DFT results

Within PBE, Eu2AlTaO6 (I4/m) is found to have a mass density of 8.42 g/cm3, a formation energy with respect to competing phases of -17 meV per atom and a cohesive energy Ec of 6.43 eV atom⁻¹.
Within r2SCAN+U, HgMnTeO6 (P312, no. 149) is found to have an atomic volume of 12.3 Å3/atom.
MgH2SO4F2 (P21/m) was studied in r2SCAN+rVV10, where its magnetization M equals 0.00 Bohr magnetons per atom.
Within HSE06, Li4VO4F (P-1) is found to have a calculated Eg (direct) of 5.70 eV.
Within r²SCAN, LiTiN2 (R-3m) is found to have an atomic volume of 9.6 Å3/atom.
Within r2SCAN+rVV10, KHSiO3 (Cmce, no. 64) is found to have a mass density of 2.53 g/cm3, a formation energy with respect to competing phases of -24 meV per atom and a cohesive energy Ec of 5.15 eV atom⁻¹.
Within HSE06, ZnVO3 (Cmcm) is found to have a calculated band gap of 3.88 eV.
KBF4 (P6222) was studied in PBE, where its magnetization M equals 0.00 Bohr magnetons per atom.